First-principles data

rhombohedral ordered Hf₀.₅Ti₀.₅Mn₂(101̄7) surface (R3m) by DFT-r2SCAN -> surface energy 2.3 J/m²